Simulation summary

Task: estimate the DFT (r2SCAN) result for ordered Cs0.75Rb0.25HPo in #44.
Answer: mean distance from Cs to its 4 nearest neighbours 3.371 Å